With r2SCAN meta-GGA, we obtain for Ca6Sn2NF (Fm-3m) (temperature: 600, carriers: holes, doping: 19) an AMSET-calculated p-type mobility at 600 K along the axis with the second-highest mobility of 137 cm² V⁻¹ s⁻¹, a relative contribution of polar optical phonons to hole scattering in the pure crystal at 600 K of 98 %, a polar optical phonon scattering rate of holes in the pure crystal at 600 K of 68.2 per ps, a μp from AMSET at 600 K and 10¹⁹ holes/cm³ of 113 cm² V⁻¹ s⁻¹, a p-type conductivity at p = 10¹⁹ cm⁻³ and 600 K (AMSET) of 184 S/cm and a peak thermoelectric power factor (PF) for holes along the most favorable axis calculated with AMSET at 600 K of 14.3 μW/(cm K²).